| Compound | Symmetry | Theory | Remark | Enthalpy of mixing ΔH_mix from the C222 end members W2MoSi6 and W2MoGe6 [meV atom⁻¹] |
|---|---|---|---|---|
| monoclinic W2MoSi3Ge3 | C2, monoclinic | LAK | doubtful: it includes the strain energy of another functional's geometry | 33.92 |